LAK on r2SCAN geometries gives an O atom (bonded to 4 Zn; to 5 Zn without the defect; 3.37 Å from the defect) at interstitial H (charge +1; as a hydroxyl; nearest metals Ga at 2.4 Å, Zn at 2.4 Å, Zn at 2.5 Å, Ga at 2.6 Å and Zn at 2.7 Å) in amorphous Ga-Zn-O with Ga:Zn = 1:5 (remark: such values missed their lab check; a learned potential made the glass) a quadrupole coupling C_Q of ¹⁷O of -2.29 MHz.
DFT-r2SCAN predicts that an O atom (bonded to 3 Zn at 1.89 to 1.91 Å) in amorphous In-Ga-Zn oxide (In:Ga:Zn = 2:1:3) (defect-free, quenched sample 7) (remark: such values missed their lab check; a learned potential made the glass) has a quadrupole coupling C_Q of ¹⁷O of 4.46 MHz and a field-gradient asymmetry η of 0.54.
HSE06 on r2SCAN geometries predicts that an O atom (bonded to 1 Ga and 2 Zn; 3.90 Å from the defect) at interstitial H (charge -1; as H on metal; nearest metals Ga at 1.6 Å, Zn at 2.1 Å, Ga at 2.9 Å, Zn at 3.0 Å and Zn at 3.3 Å) in amorphous Ga-Zn-O with Ga:Zn = 1:1 (remark: such values missed their lab check; a learned potential made the glass; usually not the lowest form at this charge) has a quadrupole coupling C_Q of ¹⁷O of -4.28 MHz.
DFT-r2SCAN gives an O atom (bonded to 3 Zn; 3.26 Å from the defect) at interstitial H (charge +1; as a hydroxyl; nearest metals Zn at 2.3 Å, Zn at 2.4 Å, Ga at 2.6 Å, Zn at 2.7 Å and Zn at 3.1 Å) in amorphous Ga-Zn-O with Ga:Zn = 1:2 (remark: such values missed their lab check; a learned potential made the glass; includes a lasting rearrangement of the glass) a quadrupole coupling C_Q of ¹⁷O of 4.90 MHz and a field-gradient asymmetry η of 0.74.